DFT results

| compound | symmetry | system | functional | remark | electron affinity [eV] | measured |
|---|---|---|---|---|---|---|
| Mg1 Te2 Zn1 (110) | No. 26 | film thickness 11.6 Å | PBE | - | 3.55 | - |
| MgZn2S2Se | P3m1 | (11-20) surface, 7.8 Å film | PBEsol | - | 3.56 | - |
| Cu2 F5 Na3 (110) | No. 139 | film thickness 4.8 Å | PBEsol | - | 3.12 | - |
| orthorhombic ZnGeN2 | Pna21 | (100) surface, 10.9 Å film | LDA | - | 4.49 | - |
| Al1 As4 Ga3 (010) | No. 8 | film thickness 4.0 Å | LDA | - | 3.99 | - |
| brookite (TiO2) | - | (010)-oriented surface, film thickness 9.3 Å | LDA | - | 5.64 | TiO2 (phase not stated): electron affinity = 3.9 eV |
| As2O3 | P21/c | sheet, 2 layers | PBE+D3(BJ) | - | 2.48 | - |
| Sb4SeTe5 | P2/m | sheet, 3 layers | PBE+D3(BJ) | - | 4.40 | - |
| InGa2P3 | Imm2 | (010) surface, 17.7 Å film | PBE | - | 4.39 | - |
| In2CO | P3m1 | (11-20) surface, 7.4 Å film | revPBE+D3(BJ) | - | 4.74 | - |
| 4H-SnS2 | No. 186 | nanosheet, 1-layer-thick film | PBE+D3(BJ) | - | 5.18 | SnS2 (P-3m1): electron affinity = 4.16 eV (single crystal, 300 K, slight surface contamination, possible band bending, XPS and IPES) |
| Fe1 P1 Se3 | No. 148 | nanosheet, 2-layer stack | LDA | doubtful | 5.00 | - |
| Cd1 Mg1 Te2 (11-20) | No. 156 | film thickness 9.2 Å | PBEsol | - | 3.59 | - |
| NaSb | P21/c | (001) surface, 16.7 Å film | PBE | - | 2.78 | - |
| Hf1 S1 Se1 | No. 160 | nanosheet, 2-layer stack | PBE0@PBE | doubtful | 5.21 | - |
| Ge1 Si1 (11-20) | No. 156 | 7.9 Å film with H-terminated surfaces | HSE03 | - | 3.24 | - |
| defect stannite ZnGa2S4 (101) | - | film thickness 18.6 Å | HSE06+D4 | - | 3.97 | - |
| Hf1 Se2 (001) | No. 14 | film thickness 12.9 Å | r2SCAN | - | 4.33 | - |
| AlBN2 | Cm | (010) surface, 4.1 Å film | PBEsol | - | 3.70 | - |
| PdSeO3 | P21/m | sheet, 2 layers | optB88-vdW | - | 4.36 | - |
| S4 Sn1 Ti1 | - | (110) surface slab, about 8 Å thick, orientation given in the ordered crystal's axes, with selenium in place of the outermost sulfur | LDA | - | 5.67 | - |
| Ca1 I8 Pb3 | No. 164 | nanosheet, 2-layer stack | LDA | - | 3.96 | - |
| TiS2 | P-3m1 | sheet, 1 layer | r²SCAN+rVV10 | - | 5.78 | - |
| AgCl | - | (001) film, about 11 Å thick, with Li for the outermost Ag | PBEsol | - | 3.31 | - |
| beta-AlGaO3 (100) | - | film thickness 20.9 Å | HSE06@PBE | - | 3.86 | - |
| B1 Li1 Se2 (11-20) | No. 156 | film thickness 8.8 Å | r2SCAN | - | 3.06 | - |
| GaAlNP | P3m1 | (11-20) surface, 3.5 Å film | LDA | - | 3.37 | - |
| Ge1 Se2 Sn1 | No. 26 | nanosheet, 1-layer-thick film | r²SCAN+rVV10 | doubtful | 3.64 | - |
| C1 Ge1 | No. 194 | nanosheet, 2-layer stack | HSE06@PBE | - | 3.52 | - |
| Ge1 Sn1 Te2 | - | nanosheet | PBEsol | doubtful | 3.26 | - |
| Hg1 Mg3 S2 Se2 (11-20) | No. 156 | film thickness 8.3 Å | r²SCAN+D3(BJ) | - | 3.83 | - |
| half-Heusler ScNiSb (110) | - | film thickness 14.9 Å | r2SCAN | - | 3.75 | - |